| formula | symmetry | system | functional | nearest-neighbour distance of Cd in the bulk, charge state 0 [Å] | Löwdin partial charge of Cd in the bulk for the 0 charge state [e] | V$_{rel}$ in bulk (charge state 0) [Å³] |
|---|---|---|---|---|---|---|
| ZnO | P6$_3$mc | cadmium on the zinc site at the undissociated basal-plane screw dislocation, Burgers vector 1/3⟨11-20⟩, line along ⟨11-20⟩, core structure: shuffle set, in the middle of a six-membered ring, one defect per 12.9 Å of line | r2SCAN meta-GGA | 2.16 | 1.44 | 7.5 |